Simulation summary

Sc1 Si1 Zr1 (space group P4/nmm), neutral zirconium antisite on the scandium site, 24 atoms per supercell / HSE06 / electronic DOS in a window of about ±0.4 eV centered on the Fermi energy 0.553 states/eV per atom
Zr2TiIn (space group P4/mmm), neutral Zr vacancy, 32-atom cell / HSE06 / electronic DOS in a window of about ±0.4 eV centered on the Fermi energy 0.858 states/eV per atom
Cu2 Ge1 Hg1 Se2 Te2 (space group Fmm2) / PBEsol (remark: without LO-TO splitting) / highest phonon wavenumber at q = 0 (without LO–TO splitting) 238 1/cm
Ca3 Mo1 O6 (space group R-3), vanadium-on-molybdenum substitution (site 2 of 2), 1 of 4 replaced / HSE06 / ΔE_sub 1.83 eV
Fe3Co4NiB4 (space group Cm), Mn substituting for Fe (next to 4 B, 5 Co, 3 Fe and 3 Ni), 1 in 9 / r2SCAN / electronic DOS in a window of about ±0.4 eV centered on the Fermi energy 0.499 states/eV per atom / near-EF spin polarization -49.91 % / net magnetic moment of the simulation cell (spin only) 39.61 Bohr magnetons / highest spin magnetic moment among all atomic sites 3.016 Bohr magnetons
Br4 Cl1 I3 (space group Imm2) / rev-vdW-DF2 / bulk modulus B0 12 GPa
Ag1 Al1 Sr2(100) surface (space group P2_1/m), 11.9 Å slab / HSE06 / electronic DOS in a window of about ±0.2 eV centered on the Fermi energy 0.500 states/eV per atom
Hf1 S8 Sn3 (space group Cm) / r²SCAN+D3(BJ) / cell volume per atom 22.9 Å³ per atom
C3 S1 Ti4 (space group P6_3/mmc), fluorine-on-carbon substitution (site 2 of 2), F doping level: 5.56% / PBEsol / electronic DOS in a window of about ±0.4 eV centered on the Fermi energy 0.331 states/eV per atom
Au4 Ni5 (space group I4/mmm) / BEEF-vdW (remark: doubtful) / electronic DOS in a window of about ±0.4 eV centered on the Fermi energy 1.423 states/eV per atom
C2 Se1 Sn1 V4 (space group P-6m2), phosphorus-on-carbon substitution, 1 of 8 replaced / r2SCAN / ΔE_sub 0.43 eV
Cs2 Sn1 Te4 Zn2 (space group P-1), neutral zinc vacancy, 27 atoms per supercell / PBEsol / avg. 1NN radial relaxation around the defect (+ outward, − inward) 0.127 Å / displacement d_max of the most displaced host atom 0.228 Å
In1 Po1 Rb1 (space group Cmcm) / PBEsol / calculated band gap 0.00 eV
Cu3 Ge4 Mn1 Sr2 (space group C222), tantalum-on-strontium substitution, 1 of 6 replaced / PBEsol / electronic DOS in a window of about ±0.4 eV centered on the Fermi energy 0.423 states/eV per atom / near-EF spin polarization 4.54 % / highest spin magnetic moment among all atomic sites 3.280 Bohr magnetons
La3Zn8In3 (space group C2/m), neutral La-on-In antisite (8-fold site), 28-atom cell / optPBE-vdW / electronic DOS in a window of about ±0.4 eV centered on the Fermi energy 0.584 states/eV per atom
Al1 P1 S1 Zn1(11-20) surface (space group R3m), 9.6 Å slab / LDA (remark: doubtful: it includes the strain energy of another functional's geometry) / surface energy σ 0.85 J/m²
MgSn7O8 (space group I4mm) / HSE06+D3(BJ) / calculated highest occupied to lowest unoccupied eigenvalue gap 0.045 eV
rutile iridium oxide, cobalt-on-iridium substitution, Co doping level: 12.5% / HSE06 / electronic DOS in a window of about ±0.4 eV centered on the Fermi energy 0.335 states/eV per atom
Ga2 N1 Y4, thin film exposing the (001) face, about 15 Å thick, orientation given in the ordered crystal's axes, with scandium in place of the outermost yttrium / PBEsol / electron work function 3.03 eV
As2 Ga6 P1 Sb3 (space group P3m1), neutral oxygen in an interstitial position, 48-atom simulation cell, with respect to the elemental phases / MACE-MPA-0 (machine-learned potential) / energy of formation -1.33 eV
Ga4AlPSb4 (space group R3m), (11-20) surface, 8.5 Å film / r2SCAN / EA 3.95 eV
MoPd3Rh5 (space group Imm2) / MACE-MPA-0 (machine-learned potential) / bulk modulus B0 223 GPa
Cs1 I1 O6 Pd1(11-20) surface (space group P312), 7.7 Å slab / HSE06 / mean nearest-neighbour distance 1.972 Å / height difference between the highest and lowest nuclei in the film 8.098 Å / shortest interatomic distance 1.757 Å
Al2 Sr1 Te4(101) surface (space group P4/nbm), 7.7 Å slab / TASK / calculated band gap 2.85 eV
Au1 Ba2 (space group I4/mcm) / PBEsol / electronic DOS in a window of about ±0.2 eV centered on the Fermi energy 1.089 states/eV per atom / VRH shear modulus G 8.02 GPa / aggregate Young's modulus Y (VRH) 21.58 GPa / elastic constant C11 45.31 GPa / elastic constant C12 16.89 GPa / elastic constant C13 12.60 GPa
Co1 Ga1 Ge1(100) surface (space group P4/nmm), 3.9 Å slab / HSE06 / electronic DOS in a window of about ±0.2 eV centered on the Fermi energy 0.222 states/eV per atom / near-EF spin polarization 8.16 %
In3GaAl2AsP5 (space group Cm) / HSE06 / formation enthalpy -0.47 eV per atom
LiSb3O4Cl2 (space group Amm2), (110) surface, 3.7 Å film / PBEsol+D3 / calculated band gap 2.83 eV
Fe1 Ga1 Mn1 Ni1(110) surface (space group F-43m), 4.0 Å slab / HSE06 / calculated band gap 0.00 eV
Cu2 Mg1 Zn4 (space group I4/mmm), gallium-on-magnesium substitution, 1 of 4 replaced / PBEsol / ΔE_sub 0.68 eV
Hf1 Ru3 Sc2(101) surface (space group P4/mmm), 6.0 Å slab / HSE06 (remark: doubtful) / electron work function 3.56 eV
La1 Mg1 Pd4 Sc2 (space group R-3m), hafnium-on-scandium substitution, 1 of 8 replaced / HISS / electronic DOS in a window of about ±0.4 eV centered on the Fermi energy 0.531 states/eV per atom